LiGe (space group I41/amd), (001) surface, 11.4 Å film
functional: DFT (PBEsol)
remark: doubtful
N(E) within ~0.2 eV of EF: 0.204 states/eV per atom

GeSb2Te4, neutral Sb vacancy (site 1 of 2) in a sheet, 28-atom cell
functional: DFT (PBEsol)
remark: doubtful
work function: 5.1 eV

B3NP2(100) (space group Imm2, #44), 9.0 Å thick layer
functional: vdW-DF-cx
remark: doubtful: it includes the strain energy of another functional's geometry
surface energy: 1.6 J m⁻²

CdHgS2 (space group P3m1), (11-20) surface, 6.3 Å film
functional: HSE06@PBE
electron affinity (EA): 4.2 eV

WSSe (space group P-3m1, #164), freestanding sheet, 1L
functional: PBE+D3(BJ)
remark: doubtful
VBM depth below vacuum: 5.0 eV

Ga3PAsSb (space group P3m1, #156)
functional: DFT (PBE)
remark: doubtful: it includes the strain energy of another functional's geometry
formation energy per atom: -0.2 eV per atom

3C-SiC (space group F-43m), neutral C interstitial, 54-atom cell, Si-rich
functional: MACE-MPA-0 (machine-learned potential)
formation energy E_f: 5.4 eV

rock-salt ScN(001) (space group Fm-3m, #225), 6.8 Å thick layer
functional: r2SCAN meta-GGA
VBM depth below vacuum: 3.6 eV

Ti2WGe6 (space group C222)
functional: DFT (PBEsol)
unit-cell parameter a: 4.857 Å
cell parameter along the b axis: 8.427 Å
unit-cell parameter c: 6.692 Å
theoretical density: 8.674 g cm⁻³
average nearest-neighbour interatomic distance: 2.627 Å
shortest interatomic distance d_min: 2.624 Å

Pb2ZrTiO6 (space group P4mm, #99)
functional: DFT-LDA
unit-cell parameter a: 3.967 Å
unit-cell parameter c: 8.290 Å

WMoSi4 (space group P4/mmm, #123), Nb on the W site (Nb(W)), 1 in every 4 substituted
functional: MACE-MPA-0 (machine-learned potential)
substitutional energy: -0.4 eV

GeSi3O8 (space group C2, #5)
functional: PBEsol+U
calculated maximum gap around the Fermi energy: 4.777 eV
calculated highest occupied to lowest unoccupied eigenvalue gap: 4.777 eV